Within r²SCAN+rVV10, a (100) superlattice of anatase TiO2 and SiO2 (1 and 1 cation planes in turn, stress-free, space group P21/m) (remark: not checked against measurements) is found to have an effective coordination number of Ti of 5.7, a largest displacement of Ti from its ideal site of 0.28 Å and a largest displacement of O from its ideal site of 0.52 Å.